Calculated properties

DFT (PBE) gives a sheet of NbWO4 [Cm] (2 layers) a work function of 7.2 eV.
rev-vdW-DF2 gives a 2D slab of 1T-CrTe2 [P-3m1] (1-layer) a work function of 5.3 eV.
PBEsol+D3(BJ) gives MgPbO2 (100) [P4/nmm] (4.8 Å thick layer) a work function of 4.0 eV.
DFT (PBEsol) predicts that RuCo3Ni2 (110) [Pmmm] (8.1 Å thick layer) has a work function of 5.2 eV.